Calculated properties

Formula  Symmetry  System  Functional  Remark  Result
an extra F atom in amorphous Ti47N33O20  -  in one cell, at the most stable site, with nearby atoms Ti 2.05, Ti 2.23, Ti 2.25 Å away, without zero-point energy  PBEsol on rescaled r2SCAN geometries  not checked against measurements; a cell of the glass isn't fully settled; a most stable site has a host atom moved to another place, and a lower one may have been missed; a learned potential made the glass  solution energy per atom at the most stable site relative to F2 gas -4.91 eV
zinc-blende InP  F-43m  P on In's site next to interstitial H, charge +1, C3v symmetry, local vibrational mode: the highest of 9 found about its light atoms, mainly a stretch of P-H  PBEsol at r2SCAN's lattice  further local modes may be missing  harmonic frequency calculated in the 64-atom host supercell with one k-point 2175 cm-1
reaction Ni(iPr-amd)2* → Ni(CH3CH(CH2)NC(CH3)NCH(CH3)CH3)(iPr-amd)* + H* on Al/Ni-terminated NiAl(110) precovered with 0.6 iPr-amd per nm²  -  1.64 nm² cell, iPr-amd: N,N'-diisopropylacetamidinate  harmonic transition-state theory on optB88-vdW//rev-vdW-DF2  the same calculation in rev-vdW-DF2 missed its lab check on clean surfaces' barriers; any barrier to entering the layer is left out; may be too fast, as any rise to the separated fragments isn't counted  base-10 logarithm of the reaction probability per incident gas molecule at 300 °C, if not blocked by the layer -0.1
reaction SiH3Cl* → SiH3* + Cl* on Si-terminated MnP-type RhSi(011) (axes b < a < c) precovered with 8.8 Cl per nm²  -  slab area 1.58 × 10⁻¹⁴ cm² per cell  rev-vdW-DF2  this method missed its lab check on clean surfaces' barriers  forward barrier Ea,fwd, referenced to the adsorbed reactant 1.49 eV; reverse barrier height, Eb,rev, from products at infinite separation on the surface 1.83 eV; Ea,app (from the gas-phase reactant) 1.22 eV
amorphous Ga-Zn oxide (Ga:Zn = 5:1)  -  Zn atom (bonded to 3 O and 1 H; to 4 O without the defect; 1.73 Å from the defect) at an O vacancy holding two H (charge 0; as two H on metals; the missing O was bonded to 2 Ga and 1 Zn; nearest metals Ga at 1.7 Å, Ga at 1.9 Å, Zn at 2.0 Å, Ga at 3.0 Å and Ga at 3.2 Å)  DFT-r2SCAN  not checked against measurements; a learned potential made the glass; with the core hole its sign may differ  Zn 1s binding energy shift in the initial-state approximation, relative to the Zn mean in the pristine film -0.12 eV; initial-state ΔBE(Zn 1s) vs. the same atom without the defect 0.28 eV
H-doped Zn2SnO4 (P4122) with 1.56% of the O sites substituted (7.7×10²⁰ cm⁻³)  -  periodic array of neutral dopants, site beside 3 Zn and 1 Sn, at the undoped r2SCAN lattice, site symmetry 1  DFT-r2SCAN  not checked against measurements  Δ(EF − E_CBM) on switching on spin-orbit coupling for the pristine host in the rigid-band approximation (RBA) at the same n-type carrier density 0.000 eV
amorphous form of InGaZnO4  -  O atom (bonded to 1 In, 2 Ga and 1 Zn; to 2 Ga and 1 Zn without the defect; 3.10 Å from the defect) at an O vacancy with one H 2.3 Å away (charge -1; as H on metal; the missing O was bonded to 1 In and 2 Ga; the metals nearest to the vacant site are Ga at 1.5 Å, Zn at 1.6 Å, Zn at 2.3 Å, Ga at 2.5 Å and Ga at 3.0 Å)  HSE06 on r2SCAN geometries  such values missed their lab check; a learned potential made the glass; metals trap two of the electrons, and in HSE06 such forms are almost never as stable as charge +1  ¹⁷O quadrupole coupling constant (C_Q) 3.43 MHz
gaseous PCl2(hmds)  -  name: (bis(trimethylsilyl)amino)dichlorophosphine  ωB97M-V//ωB97X-D3(BJ)  -  energy of the optimised cation relative to the vertically ionised molecule -0.89 eV